formula  space group  case  functional  electron affinity χ [eV]
Ru$_{2}$Ge$_{3}$(100) surface  Pbcn, no. 60  Ge termination above Ge and Ru, from the bulk band edges  DFT-r2SCAN  4.2